{"formula": "trigonal ordered Ga0.75Al0.25P0.25As0.75", "sg": "#156", "case": "neutral Ga vacancy defect (VGa) (next to 3 As and 1 P), 32-atom supercell", "xc": "SCAN", "remark": "doubtful", "net spin magnetization integrated over the cell [Bohr magnetons]": 1.06}
{"formula": "(110)-oriented monoclinic GaZnFe4 surface", "sg": "#12", "case": "10.5-Å-thick slab", "xc": "HSE06", "N(E) within ~0.2 eV of EF [states/eV per atom]": 0.257, "spin polarization near the Fermi level [%]": -12.69}
{"formula": "triclinic Al2Cs2As2O9", "sg": "#2", "case": "As-site Sn (SnAs), 1/8 substitution", "xc": "PBE0-1/3", "calculated occupied-unoccupied gap [eV]": 4.629, "net spin magnetization integrated over the cell [Bohr magnetons]": 1, "maximum spin magnetic moment on a single atom [Bohr magnetons]": 0.762}
{"formula": "(10-10)-oriented hexagonal FeMn3Hf2 surface", "sg": "#194", "case": "4.2-Å-thick slab", "xc": "vdW-DF2", "electron work function [eV]": 3.48}
{"formula": "monoclinic TaHf2Se4Te2", "sg": "#12", "case": "sheet, 1-layer-thick film", "xc": "r²SCAN", "electron work function [eV]": 4.81}
{"formula": "cubic NpAs", "sg": "#225", "xc": "PBEsol+SOC", "N(E) within ~0.2 eV of EF [states/eV per atom]": 2.756, "maximum spin magnetic moment on a single atom [Bohr magnetons]": 3.119, "largest absolute orbital contribution to an atom's magnetic moment [Bohr magnetons]": 3.681, "experiment": "ordered moment = 2.5 μB (for Np, 4.2 K)"}
{"formula": "trigonal AlGa2N3", "sg": "#157", "case": "Ga-site In (InGa) (site 1 of 2), 1/12 substitution", "xc": "HSE06", "remark": "doubtful: it includes the strain energy of another functional's geometry", "energy of substitution [eV]": 1.77}
{"formula": "(100)-oriented tetragonal ordered Zr0.2Ti0.8 surface", "sg": "#87", "case": "13.1-Å-thick slab", "xc": "r²SCAN", "N(E) within ~0.2 eV of EF [states/eV per atom]": 1.328}
{"formula": "Al4NP3", "sg": "Cm", "case": "O substituting for N, 25% O", "xc": "r²SCAN", "remark": "doubtful: the result may have an error that comes from the set-up or the analysis", "avg. dopant–NN distance (4 neighbors) [Å]": 2.209}
{"formula": "L12 Pt3Ti", "sg": "#221", "case": "Ti-site Zn (ZnTi), 1/8 substitution", "xc": "r²SCAN+SOC", "remark": "doubtful", "energy of substitution [eV]": 1.20}
{"formula": "cubic MgCa3Sr", "sg": "#221", "case": "Sr-site Eu (EuSr), 1/6 substitution", "xc": "r²SCAN", "remark": "doubtful: it includes the strain energy of another functional's geometry", "energy of substitution [eV]": -0.19}
{"formula": "orthorhombic Zn3Pd4Mn", "sg": "#47", "xc": "r²SCAN", "polycrystalline longitudinal sound velocity [km/s]": 4.843, "transverse elastic wave velocity in the polycrystal [km/s]": 2.422, "Debye temperature ΘD from the average sound velocity [K]": 334.1}
{"formula": "tetragonal Pt6HfSc", "sg": "#123", "case": "neutral Sc vacancy defect (VSc), supercell size: 32 atoms, reference: pure elements", "xc": "HSE06", "remark": "doubtful: it includes the strain energy of another functional's geometry", "energy of formation [eV]": 5.74}
{"formula": "monoclinic HgCd3Mg2S6", "sg": "#8", "case": "neutral S vacancy defect (VS) (next to 3 Cd and 1 Mg), 36-atom supercell", "xc": "HSE06", "avg. 1NN radial relaxation around the defect (+ outward, − inward) [Å]": -0.073, "maximum displacement of a host atom from its unrelaxed position [Å]": 1.188}
{"formula": "cubic Zn4RhSc", "sg": "#216", "xc": "PBEsol+DMFT", "largest long-lived d-shell local moment in the paramagnetic state [Bohr magnetons]": 0.000, "max. d-shell μ_inst [Bohr magnetons]": 1.110}
{"formula": "tetragonal Rb3FrTe2", "sg": "#115", "case": "neutral Rb vacancy defect (VRb) (site 3 of 3), 24-atom supercell", "xc": "LDA", "remark": "doubtful: the moment doesn't fit the electron count, so bands are partly filled on this k-mesh", "net spin magnetization integrated over the cell [Bohr magnetons]": 0.826, "maximum spin magnetic moment on a single atom [Bohr magnetons]": 0.076}
{"formula": "Hf3Pd4Ge2Si2", "sg": "C2/m", "case": "Zr substituting for Hf (13-fold site), 1 in 9", "xc": "r²SCAN", "length of lattice vector a [Å]": 7.879, "cell parameter along the b axis [Å]": 13.24, "lattice constant c [Å]": 3.984, "avg. dopant–NN distance (13 neighbors) [Å]": 2.960, "change in cell volume per atom [%]": 0.206}
{"formula": "monoclinic CoLa2SiGe", "sg": "#8", "xc": "r²SCAN", "volumetric mass density [g/cc]": 6.387, "average nearest-neighbor distance [Å]": 2.629, "length of lattice vector a [Å]": 11.16, "cell parameter along the b axis [Å]": 4.182, "lattice constant c [Å]": 10.98, "β angle of the conventional unit cell [degrees]": 117.4}
{"formula": "(110)-oriented orthorhombic AgAuSr surface", "sg": "#62", "case": "6.0-Å-thick slab", "xc": "HISS", "calculated band gap [eV]": 0.00}
{"formula": "YMnC2", "sg": "P63/mmc", "xc": "HISS", "N(E) within ~0.2 eV of EF [states/eV per atom]": 0.211, "spin polarization near the Fermi level [%]": -25.48, "maximum spin magnetic moment on a single atom [Bohr magnetons]": 3.438}
{"formula": "ZrTi2InB", "sg": "P2/m", "case": "Nb substituting for Zr, 1 in 6", "xc": "GAM", "energy of substitution [eV]": 0.23}
{"formula": "Hf3Zr3PdSb2", "sg": "P31m", "case": "neutral Pd-on-Sb antisite, 27-atom cell", "xc": "HSE06", "N(E) within ~0.4 eV of EF [states/eV per atom]": 0.642}
{"formula": "hexagonal Zr4C3P", "sg": "#194", "case": "neutral H interstitial (H_i), supercell size: 48 atoms, reference: pure elements", "xc": "PET-OMAD-S (machine-learned potential)", "energy of formation [eV]": 0.43}
{"formula": "Co5Fe", "case": "(010) film, thickness of about 10 Å, with substitution of the outermost Co by Ni", "xc": "vdW-DF2", "electron work function [eV]": 4.40}